{"formula": "B2H6/θ-TaN(0001), bare Ta termination", "case": "coverage 1.12 per nm², reacted: split into BH (on Ta), 3 × H (on Ta) and BH2 (on Ta), 5 B-H bonds opened", "xc": "r²SCAN+rVV10", "remark": "the surface is metastable, as it has a lower form", "nonlocal correlation contribution to the adsorption energy (dispersion) [eV]": -0.40}